DFT results

- zinc-blende GaN [F-43m], Cr substituting for Ga, 6.25% Cr: r2SCAN meta-GGA net spin magnetization integrated over the cell 2.926 μB, max. atomic spin moment m_s 2.418 μB
- tetragonal PbTiO3 [P4mm], Cr substituting for Ti, 1 in 8: GGA-PBEsol net spin magnetization integrated over the cell 2 μB, max. atomic spin moment m_s 1.560 μB
- MnCu2TeO6 [R3], neutral vacancy on the copper sublattice (V_{Cu}) (3-fold site), 40-atom simulation cell: r2SCAN meta-GGA (remark: doubtful) net spin magnetization integrated over the cell 11 μB, max. atomic spin moment m_s 2.978 μB
- K2PbO3 [Cmc21], lead-site bismuth (Bi_{Pb}), sublattice concentration 1/6: vdW-DF-cx (remark: doubtful: the moment doesn't fit the electron count, so bands are partly filled on this k-mesh) net spin magnetization integrated over the cell 0.890 μB, max. atomic spin moment m_s 0.162 μB
- Rb2ZrCl4Br2 [I4/m], In substituting for Zr, 1 in 4: HSE06 hybrid DFT (remark: doubtful) net spin magnetization integrated over the cell 1 μB
- ordered Ga0.5Al0.5As [P3m1], neutral vacancy on the arsenic sublattice (V_{As}) (site 2 of 6), 36-atom simulation cell: DFT-LDA (remark: doubtful) net spin magnetization integrated over the cell 0.231 μB, max. atomic spin moment m_s 0.047 μB
- Na3MoCl6 [P-31c], neutral vacancy on the chlorine sublattice (V_{Cl}), 40-atom simulation cell: r²SCAN+rVV10 net spin magnetization integrated over the cell 13 μB, max. atomic spin moment m_s 2.792 μB
- tetragonal YOCl, neutral lithium interstitial (Li_{i}), 24-atom simulation cell: DFT-LDA (remark: doubtful) net spin magnetization integrated over the cell 0.250 μB, max. atomic spin moment m_s 0.021 μB
- RuCd2C6N6 [P-31m], cadmium-site gallium (Ga_{Cd}), sublattice concentration 1/6: GGA-PBEsol net spin magnetization integrated over the cell 1 μB, max. atomic spin moment m_s 0.180 μB
- ordered Mg0.375Cd0.25Zn0.375Se [Pm], zinc-site gallium (Ga_{Zn}) (site 2 of 3), sublattice concentration 1/6: r2SCAN meta-GGA (remark: doubtful: the moment doesn't fit the electron count, so bands are partly filled on this k-mesh) net spin magnetization integrated over the cell 0.667 μB, max. atomic spin moment m_s 0.170 μB
- NbZn7Se8 [P-4m2], distant dopant pair: BEEF-vdW (remark: doubtful: the moment doesn't fit the electron count, so bands are partly filled on this k-mesh) net spin magnetization integrated over the cell 3.069 μB, max. atomic spin moment m_s 1.004 μB
- CaGe2O5 [P-1], germanium-site silver (Ag_{Ge}) (site 3 of 3), sublattice concentration 1/8: r²SCAN+rVV10 net spin magnetization integrated over the cell 1 μB, max. atomic spin moment m_s 0.653 μB
- fergusonite LaNbO4 [C2/c], niobium-site gallium (Ga_{Nb}), sublattice concentration 1/4: r²SCAN+rVV10 net spin magnetization integrated over the cell 2 μB, max. atomic spin moment m_s 0.690 μB
- Cu3V2O8 [P-1], Ge substituting for V, 1 in 4: r2SCAN meta-GGA (remark: doubtful: two programs disagree under PBEsol) net spin magnetization integrated over the cell 5 μB
- Zr2Co12Si7 [P-6], silicon-site antimony (Sb_{Si}) (site 1 of 3), sublattice concentration 1/14: GGA-PBEsol (remark: doubtful) net spin magnetization integrated over the cell 0.490 μB, max. atomic spin moment m_s 0.030 μB
- HfTiGe2O8 [P2], neutral Ge vacancy (site 2 of 2), 24-atom cell: SCAN+rVV10 net spin magnetization integrated over the cell 4 μB, max. atomic spin moment m_s 0.721 μB
- K2FeCuC6N6 [P-1], neutral vacancy on the nitrogen sublattice (V_{N}) (site 3 of 3), 32-atom simulation cell: r2SCAN meta-GGA net spin magnetization integrated over the cell 1 μB, max. atomic spin moment m_s 0.560 μB
- ScCr2AlS6 [R3], aluminum-site cadmium (Cd_{Al}), sublattice concentration 1/4: r2SCAN meta-GGA net spin magnetization integrated over the cell 23 μB, max. atomic spin moment m_s 2.883 μB
- GaAl3N4 [P-4m2], Zn substituting for Al (site 2 of 2), 1 in 24: r²SCAN+D3(BJ) net spin magnetization integrated over the cell 1 μB, max. atomic spin moment m_s 0.146 μB
- RbFeS2O8 [P-3], neutral vacancy on the oxygen sublattice (V_{O}) (4-fold site), 36-atom simulation cell: EV93 (remark: not the ground state) net spin magnetization integrated over the cell 15 μB, max. atomic spin moment m_s 4.090 μB
- Mg2OS [Pmmn], sulfur-site arsenic (As_{S}), sublattice concentration 1/8: TASK net spin magnetization integrated over the cell 0.986 μB, max. atomic spin moment m_s 0.342 μB
- Rb6HgS4 [P63mc], P substituting for S (8-fold site), 1 in 16: r²SCAN+rVV10 net spin magnetization integrated over the cell 1 μB, max. atomic spin moment m_s 0.495 μB
- RbCrSe2 [R-3m], neutral lithium interstitial (Li_{i}), 28-atom simulation cell: GGA-PBEsol net spin magnetization integrated over the cell 22 μB, max. atomic spin moment m_s 3.099 μB
- KNbO3 [Amm2], potassium-site hafnium (Hf_{K}), 25% Hf doping: TASK (remark: doubtful) net spin magnetization integrated over the cell 3 μB